DFT results

* CuMg₂(PO₄)₂ (P-1): r²SCAN (remark: without LO-TO splitting) highest phonon wavenumber at q = 0 (without LO–TO splitting) 1116 cm-1
* V₂Si₄O₁₁ (P-1), T = 600 K: r2SCAN+U frequency ω at which the normalized cumulative κL of 100 nm grains reaches 50% 72 cm-1, frequency ω at which the normalized cumulative κL of 100 nm grains reaches 90% 481 cm-1
* CaAl₂C₂ (P-3m1), electrons in the conduction band: HSE06 + spin-orbit coupling thermopower at 600 K for a doping level of 1e+18 cm⁻³ -607 μV K⁻¹, thermopower at 600 K for a doping level of 1e+19 cm⁻³ -410 μV K⁻¹, thermopower at 600 K for a doping level of 1e+20 cm⁻³ -218 μV K⁻¹, thermopower at 600 K for a doping level of 1e+21 cm⁻³ -67 μV K⁻¹
* KGdGeS₄ (P2₁): r2SCAN+rVV10 hull distance 0.0 meV per atom, cohesive energy per atom 4.54 eV atom⁻¹, D_calc 3.76 g/cm^3